DFT results

Formula, Case, Theory, Remark, Initial-state Si 2p XPS shift produced by the defect at a single atomic site 3.3 Å from its center [eV], "Defect-induced Si 2p XPS binding energy shift in the initial-state approximation, averaged over 2 atoms located 3.6 Å from the center of the defect [eV]", "Defect-induced Si 2p XPS binding energy shift in the initial-state approximation, averaged over 4 atoms located 3.8 Å from the center of the defect [eV]", "Defect-induced Si 2p XPS binding energy shift in the initial-state approximation, averaged over 2 atoms located 4.1 Å from the center of the defect [eV]"
SiO2 on Si(001) under 1.5% biaxial compression, "interstitial H (charge +1; 8.1 Å into the Si from the interface; nearest its centre are H at 0.0 Å, Si at 1.6 Å and Si at 1.6 Å) in a stack", PBEsol on HSE06 geometries, atoms' shifts narrowly missed their lab check; one small model of the interface, 0.38, 0.31, 0.30, 0.29